compound & symmetry & case & theory & remark & result \\
\hline
SiO$_2$ on the (001) surface of Si$_{0.75}$Ge$_{0.25}$ constrained in plane to the silicon lattice & - & Si atom (bonded to 4 O at 1.62 to 1.63 Å; 4.1 Å into the amorphous SiO2 from the interface) in a stack & PBEsol ΔSCF on HSE06 geometries & atoms' shifts narrowly missed their lab check; one small model of the interface; the alloy is an ordered stand-in; the frozen core made Si's shifts 12% too large in test molecules; includes this model's interface dipole & E$_B$ − ⟨E$_B$⟩ for Si 2p (average taken inside the Si$_{0.75}$Ge$_{0.25}$) 4.12 eV; initial-state (IS) term of the Si 2p core-level shift (CLS) with the mean line inside the Si$_{0.75}$Ge$_{0.25}$ set to zero 1.78 eV; ΔBE(Si 2p) from final-state screening (vs. Si$_{0.75}$Ge$_{0.25}$ interior average) 2.34 eV \\
SiO$_2$/4H-SiC stack with (0001) and (000-1) interfaces (model 3) & - & Si atom (bonded to 4 C at 1.78 to 1.93 Å; 1.8 Å from the defect's centre; 1.3 Å into the 4H-SiC from the interface at the C face (000-1) of 4H-SiC) at a C dangling bond (backed by three Si) (charge -1; 0.8 Å into the 4H-SiC from the interface at the C face (000-1) of 4H-SiC) in a stack & HSE06 ΔSCF & atoms' shifts narrowly missed their lab check; one small model of the interface; the frozen core made Si's shifts 12% too large in test molecules & defect-induced shift in the Si 2p binding energy of the same atom -1.03 eV \\
amorphous SiO$_2$ with a monoclinic HfO$_2$(001) overlayer & - & Si atom (bonded to 4 O at 1.60 to 1.65 Å; 3.5 Å from the defect's centre; 4.3 Å into the amorphous SiO2 from the interface) at interstitial H (charge +1; 6.7 Å into the amorphous SiO2 from the interface) in a stack & HSE06 ΔSCF & atoms' shifts narrowly missed their lab check; one small model of the interface; the frozen core made Si's shifts 12% too large in test molecules & defect-induced shift in the Si 2p binding energy of the same atom 0.82 eV \\
model 2 of the SiO$_2$/Si(110) interface & - & mean line of the regular Si atoms inside the amorphous SiO2 in a stack & PBEsol ΔSCF on HSE06 geometries & one small model of the interface; the frozen core made Si's shifts 12% too large in test molecules; includes this model's interface dipole & Si 2p binding energy shift relative to the average inside the Si layer 3.74 eV \\
4H-silicon carbide & P6$_3$mc & N at an interstitial site neighboring a native C interstitial, 4H polytype, charge -1, on the C site with 4 Si at 1.89 Å, atom: Si with 1 N at 1.71 Å and 3 C at 1.72 to 1.83 Å, 1.7 Å from the defect & PBEsol ΔSCF on r2SCAN geometries & such values missed their lab check; the frozen core may make Si's shifts 10 to 20% too large & Si 2p binding energy shift with respect to the corresponding site in the pristine bulk -1.18 eV; Si 2p core-level shift with respect to the site-averaged pristine bulk value -1.16 eV \\
a-SiO$_2$-coated a-InGaZnO$_4$ & - & Si atom (bonded to 4 O at 1.57 to 1.70 Å; 0.1 Å into the amorphous InGaZnO4 from the interface) in a stack & r2SCAN ΔSCF on HSE06 geometries & atoms' shifts narrowly missed their lab check; one small model of the interface; the frozen core made Si's shifts 12% too large in test molecules; includes this model's interface dipole & Si 2p chemical shift from the average binding energy in the bulk-like region of the amorphous SiO$_2$ -0.76 eV \\
diamond cubic silicon & - & vacancy neighboring a substitutional B impurity, charge +1, atom: Si with 1 B at 2.04 Å and 3 Si at 2.38 to 2.39 Å, 2.0 Å from the defect & HSE06 ΔSCF on r2SCAN geometries & such values missed their lab check; one k-point can split like atoms by about 0.3 eV; the frozen core may make Si's shifts 10 to 20% too large & ΔE$_B$(Si 2p) relative to the perfect crystal 0.24 eV \\
HfO2 on Si(001) & - & Si atom (bonded to 1 H at 1.48 Å and 3 Si at 2.34 to 2.40 Å; 0.6 Å into the Si from the interface) in a stack & r2SCAN ΔSCF on HSE06 geometries & atoms' shifts narrowly missed their lab check; one small model of the interface; the frozen core made Si's shifts 12% too large in test molecules & Si 2p binding energy shift relative to the average inside the Si layer 0.01 eV \\
HfO$_2$/SiO$_2$/Si(001) & - & Si atom (bonded to 4 O at 1.62 to 1.64 Å; 2.4 Å into the amorphous SiO2 from the Si/SiO2 interface at the channel's lower face) in a stack & PBEsol ΔSCF on HSE06 geometries & atoms' shifts narrowly missed their lab check; one small model of the interface; the frozen core made Si's shifts 12% too large in test molecules; includes this model's interface dipole & Si 2p binding energy shift relative to the average inside the Si layer 3.57 eV; initial-state ΔBE(Si 2p) vs. mean line in the Si interior 1.61 eV; final-state part of the Si 2p CLS (vs. Si interior mean) 1.96 eV \\
beta-silicon nitride & - & N vacancy neighboring a substitutional Ti impurity at the Si site, charge -1, on the N site with 3 Si at 1.73 Å, atom: Si with 3 N at 1.78 to 1.81 Å, 1.6 Å from the defect & HSE06 ΔSCF on r2SCAN geometries & such values missed their lab check; the frozen core may make Si's shifts 10 to 20% too large & ΔE$_B$(Si 2p) relative to the perfect crystal -1.63 eV \\
bixbyite indium oxide & Ia$\bar{3}$ & substitutional Si impurity at the In site neighboring a substitutional Mg impurity at the In site, charge 0, on the In site with 6 O at 2.13 to 2.23 Å, atom: Si with 4 O at 1.66 to 1.70 Å, part of the defect & PBEsol ΔSCF on r2SCAN geometries & such values missed their lab check; the frozen core may make Si's shifts 10 to 20% too large & Si 2p core-level binding energy shift relative to substitutional Si on the In site in charge state +1 -0.83 eV \\
wurtzite zinc oxide & - & substitutional Si impurity at the Zn site neighboring a substitutional Na impurity at the Zn site, charge +1, atom: Si with 4 O at 1.63 to 1.67 Å, part of the defect & HSE06 ΔSCF on r2SCAN geometries & such values missed their lab check; the frozen core may make Si's shifts 10 to 20% too large & Si 2p core-level binding energy shift relative to substitutional Si on the Zn site in charge state +2 -0.48 eV \\